Q: What does DFT-r2SCAN give for CoMnN$_{2}$ (I$\bar{4}$2d)?
A: The Fermi-level density of states is 0.27 per eV per atom.

Q: What does DFT-r2SCAN give for YZrCu2 (P4/mmm)?
A: The Fermi-level density of states is 0.72 per eV per atom.

Task: estimate the DFT-r2SCAN result for Ni$_{2}$Pt$_{3}$Cu (P4/mmm).
Answer: Fermi-level density of states 0.82 per eV per atom

Q: What does DFT-r2SCAN give for SrAu$_{8}$Bi$_{3}$ (R3m)?
A: The Fermi-level density of states is 0.26 per eV per atom.

Q: What does DFT-r2SCAN give for Sc$_{4}$Ag$_{2}$ZnGa (R$\bar{3}$m)?
A: The Fermi-level density of states is 0.64 per eV per atom.

Task: estimate the DFT-r2SCAN result for Ba$_{6}$PdAg$_{2}$N (P2$_{1}$/c).
Answer: Fermi-level density of states 0.71 per eV per atom

Task: estimate the r2SCAN+rVV10 result for La$_{7}$Bi$_{3}$N$_{2}$ (I4/mmm).
Answer: Fermi-level density of states 0.82 per eV per atom

Q: What does DFT-r2SCAN give for TiVMoMn (P4mm)?
A: The Fermi-level density of states is 1.16 per eV per atom.

Q: What does DFT-r2SCAN give for CaAg$_{3}$F$_{12}$ (R$\bar{3}$c)?
A: The Fermi-level density of states is 0.79 per eV per atom.

Task: estimate the DFT-r2SCAN result for CaSc$_{2}$Pd$_{3}$ (P4/mmm).
Answer: Fermi-level density of states 0.57 per eV per atom

Task: estimate the DFT-r2SCAN result for YbNbF$_{7}$ (P2$_{1}$/m).
Answer: Fermi-level density of states 0.81 per eV per atom

Task: estimate the DFT-r2SCAN result for Mg2GaSn3 (P4/mmm).
Answer: Fermi-level density of states 0.43 per eV per atom

Task: estimate the DFT-r2SCAN result for Zr4FeSi (P4/mcc).
Answer: Fermi-level density of states 0.58 per eV per atom

Task: estimate the r2SCAN+rVV10 result for Ba$_{2}$InN (Cmcm).
Answer: Fermi-level density of states 0.42 per eV per atom

Q: What does r2SCAN+rVV10 give for BaBiP (Cmcm)?
A: The Fermi-level density of states is 0.41 per eV per atom.

Q: What does DFT-r2SCAN give for Sr6Pd3Ga (P21/m)?
A: The Fermi-level density of states is 0.53 per eV per atom.